Simulation summary

Within HSE06-D3//r²SCAN+rVV10, the W(CO)6 adsorption complex on OH-covered amorphous SiO2, with 4.1 OH groups/nm² (adsorbed without dissociation, 0.69/nm²) (remark: the same calculation in r2SCAN+rVV10 missed its lab check; one small patch, and a learned potential made the glass; the surface is metastable, as it has a lower form) is found to have an adsorbate binding energy E_b (more negative = stronger binding) of -0.91 eV. a pair of neutral Cd and Sb atoms in vacuum (lowest state found, E_int/V_nn, with V_nn the nuclear repulsion energy) was studied in scalar-relativistic r²SCAN (remark: not checked against measurements), where its screening function at an interatomic distance of 0.8 Å equals 0.0156, its screening function at an interatomic distance of 0.9 Å equals 0.0112, its screening function at an interatomic distance of 1 Å equals 0.00803, its screening function at an interatomic distance of 1.1 Å equals 0.00568, its screening function at an interatomic distance of 1.2 Å equals 0.00399 and its screening function at an interatomic distance of 1.3 Å equals 0.00279. Within harmonic transition-state theory on optB88-vdW//rev-vdW-DF2, the reaction MoH2Cp2* → MoHCp2* + H* on Mo(111) (remark: the same calculation in rev-vdW-DF2 missed its lab check on barriers; it probably has a faster way to split) is found to have a base-10 logarithm of the forward reaction rate constant in s⁻¹ at 200 °C of 11.9, a base-10 logarithm of the forward reaction rate constant in s⁻¹ at 300 °C of 12.1, a base-10 logarithm of the forward reaction rate constant in s⁻¹ at 400 °C of 12.3, a log10 of the reverse reaction rate per site in s⁻¹ at unit coverages and 300 °C of -2.4 and a base-10 logarithm of the reactive sticking coefficient at 300 °C of 0.0. Within r2SCAN meta-GGA, a Si dangling bond (backed by three Si) with As in place of the Si near the interface of SiO2 on Si0.75Ge0.25(001) strained to Si (0.8 Å into the Si0.75Ge0.25 from interface 2) (remark: one site in one model; not checked against measurements) is found to have a passivation reaction energy (negative if exothermic) exchanging atoms with grey As and Si (Fermi level at mid-gap of Si0.75Ge0.25) of -1.34 eV. An In atom (with a share of the trapped electrons; neighbours O at 2.10, 2.12, 2.18 and 2.34 Å; nearest metal In at 2.93 Å; 1.58 Å from the defect) at an O vacancy holding one H (charge -1; as H on metal; the missing O was bonded to 2 In, 1 Ga and 1 Zn; nearest metals In at 1.6 Å, In at 2.0 Å, Zn at 2.2 Å, Ga at 3.3 Å and Ga at 3.4 Å) in amorphous-phase InGaZnO4 was studied in HSE06 on r²SCAN geometries (remark: such values missed their lab check, which had only other elements; a learned potential made the glass; metals trap two of the electrons, and in HSE06 such forms are almost never as stable as charge +1), where its ¹¹⁵In nuclear quadrupole coupling constant (C_Q) equals 258 MHz and its EFG tensor asymmetry equals 0.30. Within ωB97X-D3(BJ), gaseous NbCl4(SMe)⁻ (doublet, anion of: tetrachloro(methanethiolato)niobium) is found to have a maximum Hirshfeld N_α − N_β on one Cl atom of 0.07 and a Hirshfeld spin population on the methanethiolato ligand of 0.05. Within RPBE//rev-vdW-DF2, CCHCHCCHCO* → CHCCHCHC* + CO* on Ir(111) (remark: not checked against measurements) is found to have a reaction energy at infinite separation of the adsorbed species of -1.21 eV. Within LAK + a wind-force scattering model, the exchange of a solute Al atom with a neighboring Nb vacancy in Nb in Im-3m (jump vector (0.5, 0.5, 0.5) in fractional coordinates, jump length 2.86 Å) (remark: the same calculation in r2SCAN missed its lab check; its sign is often wrong in transition metals) is found to have an electromigration wind-force coefficient K, Z*_wind × ρ, with j parallel to the jump vector (negative = force in the direction of electron flow) of 63 micro-ohm cm. Within detailed balance with unit sticking on RPBE//rev-vdW-DF2, O2 adsorbed on HfN(100) exposing both Hf and N atoms (remark: the same calculation in rev-vdW-DF2 missed its lab check on binding energies; the program warned about an electronic state) is found to have a base-10 logarithm of the desorption rate constant in s⁻¹ at 200 °C of -21.1, a base-10 logarithm of the desorption rate constant in s⁻¹ at 300 °C of -14.5 and a base-10 logarithm of the desorption rate constant in s⁻¹ at 400 °C of -9.9. Within HSE06 (partly with r²SCAN force constants) + T-matrix and Boltzmann transport, N_O in beta-Ga2O3 in C2/m (N off-center from the threefold O site adjoining two tetrahedrally coordinated Ga, charge state +1, direction-averaged, excluding scattering by free carriers) (remark: the same calculation in r2SCAN missed its lab check on dopants that give free carriers; the defect's scattering is probably a little low) is found to have a defect concentration at which κ_latt(300 K) is 10% below its defect-free value of 1.1e+20 cm^-3. gaseous Ga(acac)3 (name: tris(acetylacetonato)gallium) was studied in ωB97M-V//ωB97X-D3(BJ), where its carbon 2p content of the orbital containing the added electron in the relaxed negative ion equals 64 %, its oxygen 2p content of the orbital containing the added electron in the relaxed negative ion equals 22 %, its hydrogen 1s content of the orbital containing the added electron in the relaxed negative ion equals 9 %, its fraction of the excess-electron orbital not spanned by the occupied free-atom shells at the anion equilibrium geometry equals 5 % and its r_rms of the extra electron's orbital in the relaxed anion equals 2.1 Å. Within binary-encounter-Bethe (BEB) theory on Hartree-Fock orbitals with an ωB97M-V threshold, gaseous FeCpH(CO) (name: carbonyl(cyclopentadienyl)hydridoiron) (remark: not checked against measurements; Hartree-Fock's electronic state may differ from DFT's) is found to have a total electron-impact ionization cross section at 8 eV of 0.0138 Å², a total electron-impact ionization cross section at 10 eV of 0.365 Å², a total electron-impact ionization cross section at 12 eV of 1.19 Å², a total electron-impact ionization cross section at 15 eV of 2.52 Å², a total electron-impact ionization cross section at 20 eV of 5.36 Å² and a total electron-impact ionization cross section at 30 eV of 10.2 Å². Within r²SCAN+rVV10, the etch step F2(g) → F (on a further Si) + F (on the site's own Si and its neighbour Si), with the surface's Si-Si parted (the first reaction of F2 near the Si-O back bond of (*O)(*Si)(*SiF)SiF; O inserted in one of its back bonds) on mono-F-terminated Si(100)-(2×1) (one F bonded to each dimer atom) (1.18 nm² surface cell) (remark: this method missed its lab check on barriers; another bond may react more easily) is found to have a reaction barrier with respect to the adsorbed reactant of 0.00 eV, a transition-state energy relative to the separated reactants of -0.18 eV, a reverse barrier of 6.71 eV and a max_(i<j) (E_j − E_i) along the reaction path of 0.00 eV. the dipolar dissociation (DD) channel e⁻ + Co(SiH3)(CO) → [SiH3]⁻ + [Co(CO)]⁺ + e⁻ (gas phase) was studied in r²SCAN-D4//ωB97X-D3(BJ) (remark: not checked against measurements), where its 0 K thermochemical threshold energy equals 8.53 eV. Within optB88-vdW//rev-vdW-DF2, the reaction (Cp)* → cyclo[CCHCHCHCH]* + H* on Si-terminated MnP-type RhSi(011) (axes b < a < c) (remark: not checked against measurements) is found to have a reaction energy at infinite separation of the adsorbed species of 0.28 eV. Within HISS, hydrogen interstitial near the heterointerface of an amorphous Al2O3 film on amorphous In3GaZn2O8 (5.8 Å from interface 1 in a-Al2O3, bonded to 1 O for q = +1 and to 2 Al for q = -1, E_F at the VBM of a-In3GaZn2O8, relative to H2 molecules) (remark: one site in one model; not checked against measurements) is found to have a formation energy, charge state 0 of 2.58 eV. the formation of [Ru(CH2N5)(H2O)5]⁺ from [Ru(H2O)6]²⁺ and CH2N5⁻ with release of H2O in aqueous solution (ligand, in any protonation state: 5-aminotetrazolate) was studied in DLPNO-CCSD(T)/CBS//B3LYP-D4 plus ωB97M-V/SMD solvation with no outer waters (remark: the same calculation in ωB97M-V/SMD missed its lab check; the method's mean absolute error on like measurements is 9.5 log units), where its common logarithm of the equilibrium binding constant at 25 °C equals 13.3. the splitting of CH3N(CH)CH3* into N(CH3)2* and CH* on the Al3Ti(110) surface with aluminum as the outermost layer was studied in r²SCAN+rVV10//rev-vdW-DF2 (remark: the same calculation in rev-vdW-DF2 missed its lab check), where its forward activation barrier from the adsorbed reactant equals 0.65 eV. Within HSE06 hybrid DFT, Chevrel-phase YMo6S8 (crystal structure from r2SCAN) is found to have an average carrier speed at the Fermi level of 2.26 ×10⁵ m/s. Within DD-PBE0 on HSE06 geometries, N_O in cubic Y2O3 in Ia-3 (charge 0, spin 1/2, about C1 symmetry, nucleus: O with 4 Y at 2.22 to 2.34 Å, 4.6 Å from the atom with the most spin) is found to have an a_iso(¹⁷O) of -6.42 MHz, an axial component of the ¹⁷O hyperfine tensor, (A∥ − A_iso)/2 of -2.53 MHz, a C_Q(¹⁷O) of -0.71 MHz and a N↑ − N↓ in the atom's Voronoi cell of 0.014 electrons. Within r2SCAN meta-GGA, Ti at the (21-31) twin boundary in hcp Ru (one solute atom per 0.93 nm²) (remark: only its sign was checked against measurements; the host has moments that may be an artifact) is found to have a Rice-Wang change in work of separation per solute atom, solute at its most stable site on either fracture surface (negative if embrittling) of -0.36 eV and a change in the Griffith work of interfacial separation due to the solute (most stable site on either fracture surface) of -0.06 J/m2. Within transition-state theory on rev-vdW-DF2//r²SCAN+rVV10, the reaction MoO2Cl2 → MoO2Cl* + Cl* at a full inhibitor layer of 3-hexyne (bound by hexyne + H* → C6H11*; 2.5 per nm²) on a-HfO2 (6.7 OH/nm²) (1.19 nm² supercell, gas pressure 10 Pa) (remark: not checked against measurements; from a constrained structure, not a true saddle; one patch of a glass that a learned potential made; the product can fall back, so it assumes a further step that takes 1 s; the true top may be higher; with estimated vibrations) is found to have a common logarithm of the net per-site reaction rate in s⁻¹ at 250 °C, competition from other reactions ignored of -9.8, a common logarithm of the net per-site reaction rate in s⁻¹ at 400 °C, competition from other reactions ignored of -10.7 and a common logarithm of the net per-site reaction rate in s⁻¹ at 550 °C, competition from other reactions ignored of -11.2. t-Hf0.5Zr0.5O2:Ga (P42/nmc) with 6.25% Ga on the cation sublattice and 1.56% charge-compensating V_O on the O sublattice (epitaxially strained to the (001) plane of the polar phase at 0% biaxial strain, in its own lowest-energy orientation, single Hf15Zr15Ga2O63 SQS) was studied in r²SCAN+rVV10 (remark: the tetragonal cell is distorted, and is tetragonal only on average), where its effective coordination of Ga atoms equals 4.1, its average first-shell bond length of Ga equals 1.888 Å, its effective coordination of Hf atoms equals 6.2, its average first-shell bond length of Hf equals 2.117 Å, its effective coordination of Zr atoms equals 6.4 and its average first-shell bond length of Zr equals 2.142 Å. θ-Ni2Si in P63/mmc (r2SCAN structure) was studied in HSE06 hybrid DFT (remark: the lattice has imaginary phonons at 295 K in one or more functionals), where its average carrier speed at the Fermi level equals 7.39 ×10⁵ m/s. Within PBEsol + Boltzmann transport with a constant mean free path, Ti2GaN in P63/mmc (crystal structure from r2SCAN) (remark: the same calculation in r2SCAN missed its lab check) is found to have a normal Hall coefficient at 295 K (low field along a, negative for n-type conduction) of -3.16 ×10⁻¹⁰ m³/C, a R_H (ordinary, B → 0, B ∥ c, T = 295 K, negative if electron-like) of -4.20 ×10⁻¹⁰ m³/C and a direction-averaged ordinary low-field Hall coefficient R_H at 295 K (negative for electrons) of -3.51 ×10⁻¹⁰ m³/C. One CO molecule in organosilicate glass (SiCOH) with one methyl group to three Si (modelled as Si30C10O55H30) (at one cell's lowest site, centred 2.81 Å from the nearest atom of the undisturbed glass, closest contact C to H 2.87 Å) was studied in r²SCAN on r²SCAN+rVV10 geometries (remark: not checked against measurements; the glass is a bond-switching model), where its solution energy (relative to the free gas, negative if bound) equals -0.07 eV. Within HSE06 on r²SCAN geometries, a Zn atom (bonded to 4 O; 3.36 Å from the defect) at interstitial H (charge -1; as H on metal; nearest metals Zn at 1.6 Å, Zn at 1.7 Å, In at 2.6 Å, Ga at 2.9 Å and Zn at 3.2 Å) in a-InGaZnO (In:Ga:Zn = 2:1:1) (remark: such values missed their lab check; a learned potential made the glass; usually not the lowest form at this charge; includes a lasting rearrangement of the glass) is found to have a zinc-67 quadrupolar coupling C_Q of 16.8 MHz. Al interstitial in hydrogenated amorphous silicon carbonitride (a-SiCN:H, 21 at.% H) (charge state q = +3, lowest-energy site per supercell, averaged over supercells) was studied in r2SCAN meta-GGA (remark: this method missed its lab check; the glass is a bond-switching model; the guest binds to a flaw of the glass in some cells), where its d_NN of Al equals 1.81 Å. The reaction Si-C + H2O → Si-OH + H-C of one molecule with one Si-C bond in silicon oxycarbide (amorphous, 9 at% C, 0 at% H, model formula Si42C10O64) (single site chosen for low TS energy, bond length: 2.05 Å, attacked Si coordination: 2 O + 2 C, leaving C coordination: 4 Si, angles to the bond at that C: 100°, 101°, 113°) was studied in transition-state theory on r²SCAN+rVV10 (remark: not checked against measurements; the glass is a bond-switching model; no tunnelling or back reaction), where its log10 of the pre-exponential factor in s⁻¹ at 25 °C, including the zero-point contribution equals 10.8, its log10 of the first-order rate constant in s⁻¹ at 400 °C for a molecule adjacent to the bond equals 5.1, its log10 per-bond rate (s⁻¹, equilibrated with 1 bar of gas, 400 °C) equals 1.5, its log10 of the pre-exponential factor in s⁻¹ at 400 °C, including the zero-point contribution equals 10.6, its log10 of the first-order rate constant in s⁻¹ at 900 °C for a molecule adjacent to the bond equals 7.3 and its log10 per-bond rate (s⁻¹, equilibrated with 1 bar of gas, 900 °C) equals 2.8. substitutional H at the O site in an amorphous Al2O3 stack between TiN(001) electrodes (N = 8.6×10¹³ cm⁻², 1.9 Å from the electrode's outermost plane at interface 1, site with 3 Al and 1 Ti bonds) was studied in GGA-PBEsol (remark: one site in one model; includes another atom's leaving its site; includes a wider rearrangement of the stack; another form of the defect shifts it differently; only its sign was checked against measurements), where its ΔΦ_e, positive for increasing effective work function equals 0.15 eV. Vacancy-mediated chlorine diffusion on the oxygen sublattice in m-ZrO2 (path: the lowest for long-range travel within one plane, charge +1) was studied in HSE06 hybrid DFT (remark: a rival form or path lies close; not checked against measurements), where its lowest principal component of the activation elastic dipole tensor, transition state minus the orientation average of the ground state (positive if the crystal expands) equals -12.0 eV, its second-largest eigenvalue of the migration dipole tensor P_sad − ⟨P_gs⟩, ground state averaged over its orientations, positive sign for dilation equals 4.3 eV and its largest eigenvalue of ΔP_ij = P_ij(saddle) − ⟨P_ij(ground state)⟩ averaged over orientations (positive for lattice expansion) equals 15.5 eV. H_i migration in Ta2C in P-3m1 (tunnelling ignored, direction of most rapid transport, along the (001) planes) was studied in PBEsol + harmonic transition-state theory on rescaled r²SCAN geometries and vibrations (remark: not checked against measurements), where its log₁₀[D(100 °C)/(m² s⁻¹)] equals -12.7, its log₁₀[D(400 °C)/(m² s⁻¹)] equals -9.8, its log₁₀[D(800 °C)/(m² s⁻¹)] equals -8.5, its apparent activation energy of the diffusion coefficient at 400 °C equals 0.47 eV and its log₁₀[D₀/(m² s⁻¹)] at 400 °C equals -6.3.